DFT results

compound, symmetry, case, lab value, functional, remark, result
"aniline adsorbed on Si0.5Ge0.5(100)-(2×1), with one H on each dimer atom", -, "coverage 0.82 per nm², intact", -, r2SCAN+rVV10, one random arrangement of the alloy, deformation energy of the surface 0.01 eV; adsorbate distortion energy 0.00 eV; interaction energy of the deformed adsorbate and surface -0.41 eV; change in nonlocal dispersion energy on adsorption -0.28 eV
amorphous SiO2 with 4.1 OH/nm², -, "reaction OH* + benzotriazole → C6H4N3* + H2O, 1.45 nm² surface unit cell, gas-phase pressure of 10 Pa", -, transition-state theory on ωB97M-V//r2SCAN+rVV10, not checked against measurements; one patch of a glass that a learned potential made; the slab has a lower form, "kB T² d ln k_des/dT for the gaseous product at 250 °C 0.45 eV; 250 °C desorption rate constant of the gaseous product, as log10(k/s⁻¹) 11.0"
gaseous SiH2(NiPr2), -, name: (diisopropylamido)dihydridosilicon, -, CCSD(T)//ωB97X-D3(BJ), not checked against measurements, ionisation energy (vertical) 6.64 eV; adiabatic ionisation energy 5.96 eV; vertical electron affinity 0.35 eV; EA_adiab 1.13 eV; anion vertical detachment energy 1.88 eV
"hydroxylated m-HfO2(-111) (2.3 terminal OH nm⁻², 2.3 bridging OH nm⁻²)", -, "reaction O-Hf(NEtMe)3* → O-Hf(NEtMe)(NMeCHMe)* + HNEtMe (hydrogen transfer between ligands; following O-H* + Hf(NEtMe)4 → O-Hf(NEtMe)3* + HNEtMe; the grafted Hf is bonded to two O of the surface), 1.31 nm² surface cell", -, RPBE//r2SCAN+rVV10, not checked against measurements, reaction energy ΔEr to the isolated products 1.29 eV; reaction energy to separated products at the most favourable site found 1.15 eV; energy of reaction to the adsorbed products (desorption not included) 1.03 eV; E_des (product) 0.26 eV
Si–O bond cleavage in Si(OSiH3)(OH)F-OSiH3 (a cluster model of SiO2) by OH⁻ in aqueous solution, -, "3 additional explicit water molecules, 1 M etchant, associative mechanism", -, ωB97M-V/SMD//B3LYP-D4, this method missed its lab check, electronic part (gas phase) of the Gibbs activation barrier at 25 °C 29.7 kJ mol⁻¹; continuum solvation contribution to the Gibbs energy of activation at 25 °C 20.7 kJ mol⁻¹; zero-point vibrational energy (ZPVE) contribution to the Gibbs energy of activation at 25 °C -1.1 kJ mol⁻¹; thermal correction to ΔH‡ at 25 °C (ZPE not included) -7.6 kJ mol⁻¹; −TΔS‡ at 25 °C 17.6 kJ mol⁻¹
H2(a) + F(a) → HF(a) + H(a) on Mo(321), -, -, -, optB88-vdW//rev-vdW-DF2, the same calculation in rev-vdW-DF2 missed its lab check, barrier height from the separately adsorbed reactants 1.42 eV
hexagonal wurtzite AlN with a cation-site Be fraction of 8.33% and an anion-site O fraction of 8.33%, -, "relaxed lattice parameters and positions (zero stress), one Al44Be4N44O4 SQS, no configurational averaging", -, r2SCAN+rVV10, -, ECN(Al) 4.0; average bond length of Al 1.880 Å; ECN(Be) 3.0; average bond length of Be 1.708 Å; ECN(N) 3.9; average bond length of N 1.867 Å
non-crystalline InGaZnO4 formed by cooling at 270 kelvin per picosecond, -, "O atom (bonded to 2 In and 1 Ga; 3.28 Å from the defect) at an O vacancy holding one H (charge -1; as H on metal; the missing O was bonded to 2 In and 1 Ga; nearest metals Zn at 1.7 Å, In at 2.0 Å, In at 2.5 Å, Zn at 3.0 Å and Ga at 3.5 Å)", -, LAK on r2SCAN geometries, "such values missed their lab check; a learned potential made the glass; it may ionize in a larger cell; metals trap two of the electrons, and in HSE06 such forms are almost never as stable as charge +1", NQCC C_Q for ¹⁷O 5.21 MHz
gaseous O2CH, -, name: the neutral radical of the formato ligand, -, ωB97M-V//ωB97X-D3(BJ), spin-contaminated, cation relaxation energy (E_rearranged − E_neutral geometry) -4.56 eV
the gas-phase reaction MoOF4 + cyclo[CH2SiH2CH2SiH2] → MoO(CH2SiH2CH2SiH2F)F3, -, second reactant: a molecular model of a carbosilane ring of two Si; surface modeled: a low-k organosilicate, -, transition-state theory with Eckart tunneling on PBE0-D3(BJ)//ωB97X-D3(BJ) (ωB97X-V for some structures), not checked against measurements, log10 of the high-pressure-limit rate constant (cm³ molecule⁻¹ s⁻¹) at 100 °C -27.4; log10 of the high-pressure-limit rate constant (cm³ molecule⁻¹ s⁻¹) at 200 °C -24.7; log10 of the high-pressure-limit rate constant (cm³ molecule⁻¹ s⁻¹) at 300 °C -22.8; log10 of the high-pressure-limit rate constant (cm³ molecule⁻¹ s⁻¹) at 400 °C -21.5
Ti(CH3)2* + H* -> Ti(CH3)* + CH4* step on the Si-terminated C54-TiSi2(111) slab, -, -, -, r2SCAN+rVV10//rev-vdW-DF2, this method puts whole depositions too far uphill, reaction energy for separately adsorbed reactants and products -0.49 eV
the C40 VSi2(0001) / 7 atomic planes of N-terminated rock-salt TiN(111) / C40 VSi2(0001) junction, -, "listed from the bottom up, matched at 3:7:3 surface cells, strained by up to 0.6%, each crystal's close-packed rows turned from the last one's by 18° then 18°", -, r2SCAN, this method missed its lab check; an idealized interface; a lower structure may exist, work of adhesion at the upper TiN/VSi2 interface 2.65 J/m^2
"β-Si3N4(0001) (6.0 NH2/nm², 6.0 NH/nm²)", -, "Al atom (in C4H10AlO; bonded to O and C, and to 3 N of the surface) of the adsorbed product of the step N-H* + AlMe2(OiPr) → N-AlMe(OiPr)* + CH4, coverage = 0.67/nm2", -, r2SCAN+rVV10, the product may have lower forms, bonded Al–O distance 1.80 Å; bonded Al–C distance 2.00 Å; minimum adsorbate–substrate bond length d(Al–N) 1.88 Å; longest Al–N(surf) bond length 2.26 Å; z coordinate relative to the highest non-hydrogen atom of the slab without adsorbate 0.2 Å
amorphous Al2O3 with 7.2 OH per nm², -, "tetrakis(ethylmethylamido)hafnium adsorbed, 2.22 nm² cell", -, transition-state theory on optB88-vdW//r2SCAN+rVV10, not checked against measurements; includes a surface proton's move; one patch of a glass that a learned potential made; the slab has a lower form, Arrhenius activation energy for molecular desorption (250 °C) 1.61 eV; log10 of the rate coefficient for molecular desorption in s⁻¹ at 150 °C 3.2; log10 of the rate coefficient for molecular desorption in s⁻¹ at 250 °C 6.9; log10 of the rate coefficient for molecular desorption in s⁻¹ at 350 °C 9.3; log10 of the rate coefficient for molecular desorption in s⁻¹ at 450 °C 11.1
"In–As bond scission in In(OH)2(H2O)-AsH2, a molecular model of InAs, via acidic hydrolysis with H3O⁺ in water", -, "with 3 extra water molecules treated explicitly, 1 mol L⁻¹ etchant, via hydrolysis", -, r2SCAN-D4/SMD//B3LYP-D4, "this method missed its lab check; the metal has fewer neighbors than in many solids, so may react far more easily than its film; the metal may hold too few waters; ωB97M-V's barriers on metals are below measured ones", Gibbs energy of activation at 25 °C taken as the largest increase from the reactants or any preceding minimum 92.3 kJ mol⁻¹; log10 of the Eyring rate constant per bond (s⁻¹) at 25 °C and 1 M etchant -3.4
gas-phase reaction BH3(SMe2) → BH3 + Me2S, -, -, -, PBE0-D3(BJ), this method missed its lab check, BDE at 298 K 126.2 kJ mol⁻¹; reaction entropy at a temperature of 298 K and a pressure of 1 bar 143 J/(mol K)
rutile TiO2 with 1 Si for Ti in 16 formula units, -, "stress-free, space group Fmm2, the ideal rutile cell's axes a ≤ b", -, PBEsol, "the same calculation in r2SCAN+rVV10 missed its lab check; functionals disagree on whether it's polar; the cell is polar, so this may be a frozen ferroelectric's response; undoped rutile TiO2 comes out much too soft", a-axis soft-mode frequency 91 cm⁻¹; soft-mode frequency along the b axis 91 cm⁻¹; wavenumber of the soft transverse optical phonon polarised along c 48 cm⁻¹; fraction of the a-axis ionic permittivity due to the soft mode 0.27; fraction of the b-axis ionic permittivity due to the soft mode 0.27; Δε_soft/ε_ion along c 0.64
"Ga(OH)2(H2O)-PH2 + HO2⁻ reaction in aqueous solution (Ga–P bond oxidation, GaP cluster model)", -, "1 M etchant, +3 explicit H2O, multi-step oxidation", -, LC-ωPBE-D3(BJ)/SMD//B3LYP-D4, this method missed its lab check; includes the metal's uptake of water; the metal may hold too few waters, "Gibbs free energy of the reactant complex relative to the separated reactants at 25 °C -44.3 kJ mol⁻¹; Gibbs energy of the first transition state relative to the separated reactants (P-O forms and O-O breaks, 25 °C) 79.8 kJ/mol; Gibbs energy of the first intermediate relative to the separated reactants (with the bond whole and no new group other than water on the metal after the oxidant has split, 25 °C) -313.9 kJ/mol; ΔG(TS2, 2 H transfers) vs. separated reactants at 25 °C -314.2 kJ mol⁻¹; Gibbs energy of the second intermediate relative to the separated reactants (with the bond whole and no new group other than water on the metal after the oxidant has split, 25 °C) -384.6 kJ/mol; Gibbs energy of the third transition state relative to the separated reactants (Ga-O forms, Ga-P breaks and 2 H transfers, 25 °C) -322.2 kJ/mol"
Si(100)-(2×1) with one F on each dimer atom and adsorbed Si2H6, -, "molecular adsorption, coverage 0.85 nm⁻²", -, rev-vdW-DF2//r2SCAN+rVV10, "not checked against measurements; at best metastable, as a reacted form is lower in r2SCAN+rVV10", ΔE_ads (negative means binding) -0.34 eV
Al3Ta, I4/mmm, "(211) surface, outer planes as cut: Al/Al/Al/Ta at depths of 0.0/0.4/0.8/1.3 Å, axes: 3.8 × 3.8 × 8.6 Å", "Al3Ta (phase not stated): work function 3 eV (1500 K, approximate)", RPBE//rev-vdW-DF2, not checked against measurements, electron work function 4.10 eV
bare NiAl (110) substrate, -, "surface Ni atom (bonded to 6 Al and 4 Ni, and to Si of the adsorbate; 0.1 Å below the adsorbate-free surface's top heavy atom) beside reacted trisilylamine (split into H7NSi3 (on Al and Ni) and 2 × H (on Ni)), coverage = 1.08/nm2", -, r2SCAN ΔSCF on r2SCAN+rVV10 geometries, "its lab check passed, but had no case like this; other products may be lower", "Ni 2p3/2 core-level binding energy (CLBE, Fermi-level reference, aligned to one measured peak) 853.31 eV; ΔEB(Ni 2p3/2) relative to the substrate line 0.44 eV; Ni 2p3/2 BE shift from the substrate line (initial-state part only) 0.39 eV; relaxation contribution to the Ni 2p3/2 chemical shift with respect to the substrate peak 0.05 eV"
step Ru(OH)* + H* ⟶ H2O* + Ru* on the Ru(10-15) slab, -, -, -, optB88-vdW//rev-vdW-DF2, "the same calculation in rev-vdW-DF2 missed its lab check; the saddle is only one stage's, and another may be higher; DFT didn't follow the whole path", barrier height from the separately adsorbed reactants 1.43 eV
cubic Y2O3, -, "zirconium–aluminum complex (Zr_Y–Al_Y), charge -1, C1 symmetry, local vibrational mode: the only one found about its light atoms, mainly a stretch of O-Al", -, PBEsol at r2SCAN's lattice, "its lab check passed, but had no case like this; the structure may be metastable in r2SCAN", harmonic vibrational frequency 623 cm⁻¹
the gas-phase abstraction SiHF3 + H → SiF3 + H2, -, -, -, ωB97X-D3(BJ), -, internuclear separation of the reacting Si–H bond in the first reactant 1.46 Å; MBO(Si–H) for the reacting bond in the first reactant 0.97; first reactant's Hirshfeld charge on silicon 0.61 e